DFT results

| Formula | Symmetry | Theory | Volume [Å³ per atom] |
|---|---|---|---|
| BaZn2GeSn | I4mm | HSE06 | 24.0 |